Simulation summary

hafnon (HfSiO4) was studied in r2SCAN, where its smallest cell that fits Si(111) within 2% equals 64 Å² and its strain at the best simple match to Si(111) equals 17.0 %.